Computed values

Task: estimate the r²SCAN result for NaTcO<sub>5</sub>P (space group #33).
Answer: largest atomic magnetic moment 1.53 μB and magnetisation μ<sub>0M</sub> 0.00 T

Task: estimate the PBE result for GdCo4B4 (space group P42/nmc).
Answer: largest atomic magnetic moment 6.90 μB, magnetisation μ<sub>0M</sub> 0.97 T, absolute value of the spin polarization at E<sub>F</sub> 11 % and ferromagnetic stabilization energy relative to the lowest competing magnetic order 0.0 meV per magnetic atom

Q: What does r²SCAN give for NbFe<sub>2</sub>LiO<sub>6</sub> (space group #43)?
A: The largest atomic magnetic moment is 3.83 μB, the magnetisation μ<sub>0M</sub> is 0.00 T and the ferromagnetic stabilization energy relative to the lowest competing magnetic order is -30 meV per magnetic atom.

Task: estimate the r²SCAN+rVV10 result for FeRbTe<sub>2</sub> (space group #22).
Answer: largest atomic magnetic moment 3.38 μB, magnetisation μ<sub>0M</sub> 0.00 T and ferromagnetic stabilization energy relative to the lowest competing magnetic order -325.4 meV per magnetic atom